formula & space group & system & functional & tungsten–oxygen separation for the 5th to 6th closest neighbouring oxygen atoms [Å] & radial spring constant between tungsten and the 5th to 6th closest oxygen atoms [eV/Å²] \\
\hline
β-Ga2O3 & C2/m & W on Ga's site, octahedral Ga site, charge +2, 1 unpaired electron & HSE06 & 2.07 & 5.4 \\